We ran DFT-PBEsol on K2YBiSe4 (P2/m) and found that its mean electronic relative permittivity is 7.045 and its long-wavelength refractive index (mean over directions) is 2.654.
We ran HLE16 on pyrite-type cobalt phosphosulfide (remark: doubtful) and found that its mean electronic relative permittivity is 24.33 and its long-wavelength refractive index (mean over directions) is 4.933.
We ran DFT-PBEsol on Na₂YSbTe₄ (P2/m) (on the lattice of Na2LaSbTe4) (remark: doubtful) and found that its mean electronic relative permittivity is 10.95 and its long-wavelength refractive index (mean over directions) is 3.309.
We ran AM05 on MgCdHg₂S₄ (Pm) (remark: doubtful) and found that its mean electronic relative permittivity is 7.253 and its long-wavelength refractive index (mean over directions) is 2.693.
When Ca₂MgAsSb (Cmc2₁) (at 4 GPa) is calculated with DFT-PBEsol (remark: doubtful), the mean electronic relative permittivity is 10.62 and the long-wavelength refractive index (mean over directions) is 3.259.
When Ag₃VTe₄ (P-43m) is calculated with DFT-PBEsol (remark: doubtful), the mean electronic relative permittivity is 9.404 and the long-wavelength refractive index (mean over directions) is 3.067.
We ran DFT-PBEsol on InAl₃Sb₄ (I-42m) (remark: doubtful) and found that its mean electronic relative permittivity is 13.04 and its long-wavelength refractive index (mean over directions) is 3.612.
We ran DFT-r2SCAN on Na₄Ag₂BrCl₅ (Cmmm) and found that its mean electronic relative permittivity is 3.142 and its long-wavelength refractive index (mean over directions) is 1.772.
We ran r2SCAN+D3(BJ) on dipotassium ditelluride (Pbam) (remark: doubtful) and found that its mean electronic relative permittivity is 6.485 and its long-wavelength refractive index (mean over directions) is 2.547.
When Zn2OS (Pmmn) is calculated with DFT (LDA), the mean electronic relative permittivity is 7.788 and the long-wavelength refractive index (mean over directions) is 2.791.
When bismuth antimonate (P1) is calculated with DFT-PBEsol, the mean electronic relative permittivity is 6.556 and the long-wavelength refractive index (mean over directions) is 2.560.
We ran DFT-r2SCAN on MgCdZn₂O₄ (R3m) (remark: doubtful) and found that its mean electronic relative permittivity is 4.484 and its long-wavelength refractive index (mean over directions) is 2.118.
We ran DFT-PBEsol on ZnIn₂SnP₄ (I-42m) (remark: doubtful) and found that its mean electronic relative permittivity is 12.09 and its long-wavelength refractive index (mean over directions) is 3.477.
We ran HLE16 on AgCd₂InS₄ (I-42m) (-1.5% biaxial strain in the (001) plane) and found that its mean electronic relative permittivity is 4.543 and its long-wavelength refractive index (mean over directions) is 2.131.
When Cs₃RbPd₂Te₄ (C2) (at 1 GPa) is calculated with DFT-PBEsol (remark: doubtful), the mean electronic relative permittivity is 7.690 and the long-wavelength refractive index (mean over directions) is 2.773.
We ran DFT-r2SCAN on Mg2CdO3 (Immm) and found that its mean electronic relative permittivity is 3.782 and its long-wavelength refractive index (mean over directions) is 1.945.